First-principles data

When rhombohedral SrHgO2 [#166] is calculated with r²SCAN, the EST (hole) is 0.20 eV and the self-trapped hole level depth is 0.84 eV.
When Na2ScO2F [P-3m1] is calculated with r²SCAN, the EST (hole) is 0.48 eV and the self-trapped hole level depth is 1.51 eV.
We ran r²SCAN on tetragonal Rb2BeGeO4 [#82] and found that its EST (hole) is 0.63 eV and its self-trapped hole level depth is 1.77 eV.
When AlVO4 [Cmcm] is calculated with r2SCAN+rVV10, the EST (hole) is 0.11 eV and the self-trapped hole level depth is 0.59 eV.
We ran r2SCAN+rVV10 on monoclinic Cs2Rb3Sc5O10 [#12] and found that its EST (hole) is 0.44 eV and its self-trapped hole level depth is 1.45 eV.
We ran r²SCAN on tetragonal CsKMg2F6 [#123] and found that its EST (hole) is 1.42 eV and its self-trapped hole level depth is 4.22 eV.
When orthorhombic LiI·H2O [#63] is calculated with r²SCAN, the EST (hole) is 0.63 eV and the self-trapped hole level depth is 1.81 eV.
We ran r2SCAN+rVV10 on orthorhombic AlOCl [#59] and found that its EST (hole) is 0.78 eV and its self-trapped hole level depth is 2.43 eV.
We ran r²SCAN on rhombohedral KB3Cl3 [#148] and found that its EST (hole) is 1.04 eV and its self-trapped hole level depth is 1.90 eV.
We ran r2SCAN+rVV10 on SrHfO3 [Pnma] and found that its EST (hole) is 0.54 eV and its self-trapped hole level depth is 1.59 eV.
When Na2MoO4 [Fd-3m] is calculated with r²SCAN, the EST (hole) is 0.64 eV and the self-trapped hole level depth is 1.62 eV.
When trigonal Ca(OH)2 [#164] is calculated with r2SCAN+rVV10, the EST (hole) is 0.82 eV and the self-trapped hole level depth is 2.45 eV.
We ran r²SCAN on double perovskite Ba2YTaO6 [#225] and found that its EST (hole) is 0.47 eV and its self-trapped hole level depth is 1.83 eV.
When orthorhombic AcScO3 [#62] is calculated with r²SCAN, the EST (hole) is 0.26 eV and the self-trapped hole level depth is 1.28 eV.
We ran r2SCAN+rVV10 on triclinic PbSb2F12 [#2] and found that its EST (hole) is 1.62 eV and its self-trapped hole level depth is 4.48 eV.
We ran r²SCAN on Ca3(PO4)2 [R-3m] and found that its EST (hole) is 0.98 eV and its self-trapped hole level depth is 2.54 eV.